First-principles data

| compound | symmetry | system | method | remark | result |
|---|---|---|---|---|---|
| MnB<sub>2</sub>O<sub>4</sub> | #82 | start: r²SCAN | spin-polarised G₀W₀@r2SCAN (with PBEsol+U's spin-orbit coupling added) | - | spin–orbit-corrected G₀W₀(r²SCAN) bandgap 6.84 eV; energy separation between spin-up and spin-down conduction band minima from single-shot GW on r2SCAN with SOC 0.00 eV; r2SCAN+G0W0+SOC separation between the conduction band edge and the lowest unoccupied d state 0.00 eV |
| Ta<sub>8</sub>V<sub>2</sub>W<sub>2</sub>O<sub>7</sub> | #65 | - | DFT-PBE | - | average volume per atom 13.2 Å3/atom |
| LaNbN3 | R-3c | - | DFT-r2SCAN | - | magnetization M 0.20 Bohr magnetons per atom |
| K<sub>3</sub>NiSiO<sub>5</sub> | #36 | - | DFT-r2SCAN | the magnetic order is undecided | maximum local magnetic moment 0.65 μ_B; saturation magnetic polarisation J<sub>s</sub> 0.07 T; magnetic energy difference ΔE = E<sub>other</sub> − E<sub>FM</sub> (lowest-energy other order) 0.0 meV per magnetic atom |
| CsRbV<sub>2</sub>H<sub>6</sub> | #187 | - | DFT-HSE06 | - | enthalpy of formation -0.46 eV/atom |
| Re<sub>2</sub>Os<sub>2</sub>IrAl<sub>5</sub> | #99 | - | DFT-r2SCAN | - | average volume per atom 13.8 Å3/atom |
| Li4BO2I3 | P21 | - | DFT-PBE | - | magnetization M 0.00 Bohr magnetons per atom |
| Ba<sub>2</sub>MgGe<sub>2</sub>O<sub>7</sub> | #113 | - | DFT-r2SCAN | - | enthalpy of formation -2.60 eV/atom |